Simulation summary

hexagonal ordered W<sub>0.5</sub>Mo<sub>0.5</sub>Te<sub>2</sub> (space group P-6m2), +1.6% biaxial strain parallel to (0001), zero out-of-plane strain
functional: rev-vdW-DF2
⟨d<sub>NN</sub>⟩: 2.752 angstrom
min. Mo–1NN distance: 2.750 angstrom
largest Mo–ligand distance in the first coordination shell: 2.750 angstrom

tetragonal K2SnBr6 (space group P4/mnc)
functional: PBE0@PBE
computed E<sub>g</sub>^dir: 3.327 eV

monoclinic Y<sub>3</sub>Sc<sub>2</sub>AlN<sub>6</sub> (space group P2/m)
functional: PET-OMat-S (machine-learned potential)
frequency of the lowest Γ-point optical mode (negative values denote imaginary frequencies): -168.9 1/cm

orthorhombic CdZnSnO<sub>4</sub> (space group Pmma)
functional: DFT-r2SCAN
remark: doubtful: it includes the strain energy of another functional's geometry
heat of formation: -1.63 eV/atom

Cr3NbN4 (space group P4/mmm)
functional: MACE-MPA-0 (machine-learned potential)
cell volume per atom: 9.5 Å³/atom

Pb3HgMgTe5 (space group R3m), +2.4% uniaxial strain along [0001]
functional: TPSS
energy difference ΔE with respect to the unstrained lattice: 2.132 meV atom⁻¹
applied uniaxial stress (σ > 0 for tension): 0.922 GPa

rhombohedral ordered Bi<sub>2</sub>S<sub>1.5</sub>Te<sub>1.5</sub> (space group R3m)
functional: r²SCAN+rVV10
heat of formation: -0.39 eV/atom

TiZrCrN3 (space group I4mm)
functional: SevenNet-0 (machine-learned potential)
incompressibility: 263 GPa

tetragonal Mg<sub>2</sub>MnPt<sub>5</sub>B<sub>2</sub> (space group P4/mbm)
functional: DFT-PBE
heat of formation: -0.51 eV/atom

cubic double perovskite Pb<sub>2</sub>LuNbO<sub>6</sub>
functional: DFT-PBEsol
remark: doubtful
heat of formation: -2.29 eV/atom

tetragonal Si<sub>2</sub>CGe (space group P-4m2), ε<sub>biax</sub> = +2% in the (001) plane
functional: DFT-PBE
cell volume per atom: 15.6 Å³/atom

ZnSnO3 (space group R32), at 7.5 GPa
functional: DFT-r2SCAN
m<sub>e</sub>*: 0.23 mₑ

monoclinic Sn<sub>2</sub>SiC (space group Cm)
functional: DFT-r2SCAN
cell volume per atom: 22.1 Å³/atom

hexagonal B<sub>2</sub>NP (space group P-6m2)
functional: GFN1-xTB (tight binding)
remark: doubtful: it relaxed to a cell whose proportions differ from the given one's by over 8%
incompressibility: 107 GPa

gallium nitride
functional: DFT-r2SCAN
frequency of the lowest Γ-point optical mode (negative values denote imaginary frequencies): 136.7 1/cm

trigonal Al<sub>4</sub>N<sub>3</sub>As (space group P3m1)
functional: DFT-PBEsol
heat of formation: -0.97 eV/atom